Computed values

Ta2Si (I4/mcm), Ta vacancy
functional: RPBE + defect scattering theory
remark: not checked against measurements; spin-orbit coupling would change it
Δρ0,avg/c in the dilute limit: 58.1 μΩ cm per at.%

(Ca, Si)-codoped w-GaN with Ca on 8.33% and Si on 8.33% of cation sites, fully relaxed, single Ga40Ca4Si4N48 SQS
functional: HSE06 hybrid DFT
remark: not checked against measurements
static dielectric tensor component ε11 = ε22 at constant strain (3 ∥ c): 9.80
static k value along c at fixed strain: 10.72

gas-phase reaction IrCl4 → IrCl3 + Cl
functional: ωB97M-V//PBE0-D3(BJ)
remark: not checked against measurements; a ground state's spin is unsure
BDE at 298 K: 212.7 kJ/mol
reaction Gibbs free energy at 298 K and 1 bar: 171 kJ/mol
reaction Gibbs free energy at 500 K and 1 bar: 142 kJ/mol
reaction Gibbs free energy at 700 K and 1 bar: 114 kJ/mol

an isolated pair of neutral O and Xe atoms, lowest electronic state found, relative to the separate atoms
functional: scalar-relativistic CCSD(T)
remark: not checked against measurements
pair interaction energy at an interatomic distance of 0.5 Å: 868.0 eV
pair interaction energy at an interatomic distance of 0.6 Å: 496.6 eV
pair interaction energy at an interatomic distance of 0.7 Å: 303.5 eV
pair interaction energy at an interatomic distance of 0.8 Å: 191.9 eV
pair interaction energy at an interatomic distance of 0.9 Å: 120.4 eV
pair interaction energy at an interatomic distance of 1 Å: 73.45 eV

InGaZnO4 with an amorphous structure, O atom (bonded to 2 In, 1 Ga and 1 Zn; 2.79 Å from the defect) at an O vacancy holding one H (charge +1; as H on metal; the missing O was bonded to 2 Ga and 1 Zn; nearest metals Ga at 1.8 Å, Zn at 2.0 Å, Ga at 2.8 Å, Zn at 3.2 Å and In at 3.3 Å)
functional: LAK on r²SCAN geometries
remark: such values missed their lab check; a learned potential made the glass
nuclear quadrupole coupling constant C_Q of ¹⁷O: 2.28 MHz

Al_W in a-W39Si23N38, arithmetic mean over sites
functional: PBEsol on r²SCAN geometries
remark: not checked against measurements; a learned potential made the glass
substitution energy with bulk Al and bulk W as reference states: -0.35 eV

single Mg atom on freestanding 1T-HfS2 monolayer with two S vacancies at nearest sites on opposite faces, activated state for permeation through the membrane
functional: r²SCAN+rVV10
normal distance to the central plane of the 2D layer: 0.00 Å
Bader effective charge of Mg, positive for electron loss: 1.23 e
closest Mg–Hf distance: 2.67 Å
energy required to deform the sheet: 0.91 eV

a-SiO2 with an OH site density of 4.1 sites/nm², reaction O-H* + GaMe3 → O-GaMe2* + CH4 (GaMe3 = trimethylgallium), 1.45 nm² supercell
functional: optB88-vdW//r²SCAN+rVV10
remark: r2SCAN+rVV10 missed its lab check on barriers; one patch of a glass that a learned potential made; the slab has a lower form
activation energy from the adsorbed state: 0.28 eV
TS energy relative to separated reactants: -0.48 eV